Simulation summary

CrB(021) contact on CaNb$_2$O$_6$(110) by r2SCAN+rVV10 with HSE06 band edges (remark: this method failed a lab check: a barrier's change between two metals on one substrate) → Φ$_{Bn}$ 0.74 eV, Φ$_{Bp}$ 4.54 eV
Ru2B3 on c-BN(110) by r2SCAN with HSE06 band edges (remark: this method failed its lab check) → Φ$_{Bn}$ 2.65 eV, Φ$_{Bp}$ 3.14 eV
Ru on a GaN(000$\bar{1}$) substrate by r2SCAN with HSE06 band edges (remark: this method failed its lab check) → Φ$_{Bn}$ 1.27 eV, Φ$_{Bp}$ 1.88 eV; vs experimental value: Ru on GaN: Schottky barrier for electrons 1.04 eV (n-type, Pt/Ru bilayer contact, C-V)
CuTe on a ZnO(10$\bar{1}$0) substrate by r2SCAN with HSE06 band edges (remark: this method failed its lab check) → Φ$_{Bn}$ 0.46 eV, Φ$_{Bp}$ 2.03 eV
PtSb(10$\bar{1}$0) contact on YOF(0001) by r2SCAN+rVV10 with HSE06 band edges (remark: this method failed a lab check: a barrier's change between two metals on one substrate) → Φ$_{Bn}$ 3.73 eV, Φ$_{Bp}$ 2.93 eV
4H-SiC covered by a-Si$_{0.7}$Nb$_{0.3}$O$_{2.15}$ by r2SCAN with hybrid band edges (remark: a learned potential made the glass; this method failed a lab check: barrier for electrons) → ΔE$_c$ (Si$_{0.7}$Nb$_{0.3}$O$_{2.15}$ relative to 4H-SiC) 1.099 eV
GaN covered by a-Ti$_{0.7}$Si$_{0.3}$O$_2$ by r2SCAN with hybrid band edges (remark: a learned potential made the glass; this method failed a lab check: barrier for electrons) → ΔE$_c$ (Ti$_{0.7}$Si$_{0.3}$O$_2$ relative to GaN) 1.267 eV
Nb3Ga2 on GaAs(110) by r2SCAN with HSE06 band edges (remark: this method failed its lab check) → Φ$_{Bn}$ 0.41 eV, Φ$_{Bp}$ 0.82 eV
ScPd$_3$(110) contact on Cu$_2$GeSe$_3$(010) by r2SCAN+rVV10 with HSE06 band edges (remark: this method failed a lab check: a barrier's change between two metals on one substrate) → Φ$_{Bn}$ 0.01 eV, Φ$_{Bp}$ 0.47 eV
NdS(100) contact on SrZn$_2$As$_2$(10$\bar{1}$1) by r2SCAN+rVV10 with HSE06 band edges (remark: this method failed a lab check: a barrier's change between two metals on one substrate; 4f levels left out) → Φ$_{Bn}$ 0.23 eV, Φ$_{Bp}$ 0.86 eV
Ta$_3$Al$_2$C(110) contact on Mg$_2$Sn(110) by r2SCAN+rVV10 with HSE06 band edges (remark: this method failed a lab check: a barrier's change between two metals on one substrate) → Φ$_{Bn}$ 0.22 eV, Φ$_{Bp}$ -0.18 eV
Zr$_2$Si on a Si(110) substrate, with segregated Ir by r2SCAN with HSE06 band edges (remark: this method failed its lab check) → Φ$_{Bn}$ 0.41 eV, Φ$_{Bp}$ 0.71 eV
Ir$_2$Si on a Si(001) substrate, with segregated W by r2SCAN with HSE06 band edges (remark: this method failed its lab check) → Φ$_{Bn}$ 0.71 eV, Φ$_{Bp}$ 0.41 eV
Fm-3m Au(100) on P-6m2 InSe(0001) by r2SCAN+rVV10 with HSE06 band edges (remark: this method failed a lab check: a barrier's change between two metals on one substrate) → Φ$_{Bn}$ -0.02 eV, Φ$_{Bp}$ 1.12 eV
MgGa2 on Ge(001) by r2SCAN with HSE06 band edges (remark: this method failed its lab check) → Φ$_{Bn}$ 0.45 eV, Φ$_{Bp}$ 0.20 eV
NbGa$_3$(001) contact on InP(100) by r2SCAN+rVV10 with HSE06 band edges (remark: this method failed a lab check: a barrier's change between two metals on one substrate) → Φ$_{Bn}$ 0.60 eV, Φ$_{Bp}$ 0.78 eV
Ni$_3$Ge(110) contact on ErNiSb(110) by r2SCAN+rVV10 with HSE06 band edges (remark: this method failed a lab check: a barrier's change between two metals on one substrate; 4f levels left out) → Φ$_{Bn}$ 0.28 eV, Φ$_{Bp}$ 0.12 eV
P-6m2 WC(10-11) on R3c BiFeO3(11-20) by r2SCAN+rVV10 with HSE06 band edges (remark: this method failed a lab check: a barrier's change between two metals on one substrate) → Φ$_{Bn}$ 1.36 eV, Φ$_{Bp}$ 2.02 eV
Cu(111)/Ta$_3$N$_5$(110) stack by r2SCAN+rVV10 with HSE06 band edges → Φ$_{Bn}$ 0.35 eV
RhBi on a diamond(111) substrate by r2SCAN with HSE06 band edges (remark: this method failed its lab check) → Φ$_{Bn}$ 4.10 eV, Φ$_{Bp}$ 1.20 eV
LaTe(100) contact on cubic GaN(100) by r2SCAN+rVV10 with HSE06 band edges (remark: this method failed a lab check: a barrier's change between two metals on one substrate) → Φ$_{Bn}$ 1.48 eV, Φ$_{Bp}$ 1.53 eV
TiAl on ZnO(10-10) by r2SCAN with HSE06 band edges (remark: this method failed its lab check) → Φ$_{Bn}$ -0.33 eV, Φ$_{Bp}$ 2.83 eV
Hf$_2$Ge(112) contact on Ta$_2$O$_5$(100) by r2SCAN+rVV10 with HSE06 band edges (remark: this method failed a lab check: a barrier's change between two metals on one substrate) → Φ$_{Bn}$ 0.55 eV, Φ$_{Bp}$ 4.14 eV
NbSe$_2$(0001) contact on HfGeO$_4$(112) by r2SCAN+rVV10 with HSE06 band edges (remark: this method failed a lab check: a barrier's change between two metals on one substrate) → Φ$_{Bn}$ 4.02 eV, Φ$_{Bp}$ 2.23 eV
LiGa(110) contact on ScVO$_4$(100) by r2SCAN+rVV10 with HSE06 band edges (remark: this method failed a lab check: a barrier's change between two metals on one substrate) → Φ$_{Bn}$ 0.28 eV, Φ$_{Bp}$ 3.86 eV
Sr$_5$Si$_3$ on a Si(110) substrate, with segregated Te by r2SCAN with HSE06 band edges (remark: this method failed its lab check) → Φ$_{Bn}$ 0.60 eV, Φ$_{Bp}$ 0.52 eV
HoRh(110) contact on MgAl$_2$C$_2$(0001) by r2SCAN+rVV10 with HSE06 band edges (remark: this method failed a lab check: a barrier's change between two metals on one substrate; 4f levels left out) → Φ$_{Bn}$ 1.55 eV, Φ$_{Bp}$ 0.97 eV
Fm-3m Th(100) on I-42m Zr3GeO8(001) by r2SCAN+rVV10 with HSE06 band edges (remark: this method failed a lab check: a barrier's change between two metals on one substrate) → Φ$_{Bn}$ 1.55 eV, Φ$_{Bp}$ 4.16 eV
ErAs(100) contact on SiC(110) [F$\bar{4}$3m] by r2SCAN+rVV10 with HSE06 band edges (remark: this method failed a lab check: a barrier's change between two metals on one substrate; 4f levels left out) → Φ$_{Bn}$ 0.59 eV, Φ$_{Bp}$ 1.63 eV
NbRh$_3$(110) contact on ScAlN$_2$(110) [wurtzite (10-10)] by r2SCAN+rVV10 with HSE06 band edges (remark: this method failed a lab check: a barrier's change between two metals on one substrate) → Φ$_{Bn}$ 2.26 eV, Φ$_{Bp}$ 1.95 eV
P-6m2 WN(0001) on R-3m Al4C3(0001) by r2SCAN+rVV10 with HSE06 band edges (remark: this method failed a lab check: a barrier's change between two metals on one substrate) → Φ$_{Bn}$ 0.50 eV, Φ$_{Bp}$ 1.64 eV
Zr$_3$Au on a Ge(001) substrate by r2SCAN with HSE06 band edges (remark: this method failed its lab check) → Φ$_{Bn}$ 0.31 eV, Φ$_{Bp}$ 0.34 eV